Formula; Symmetry; Case; Functional; Density of electronic states g(E) within roughly 0.4 eV on either side of the Fermi level [states/eV per atom]; Spin polarisation in the vicinity of the Fermi level [%]; Maximum spin magnetic moment on a single atom [Bohr magnetons]; Strain energy Es [meV/atom]
CuZnCr4O8; I-4m2; +1.2% biaxial strain in the (100) plane; DFT-PBEsol; 0.358; -7.30; 2.187; 2.213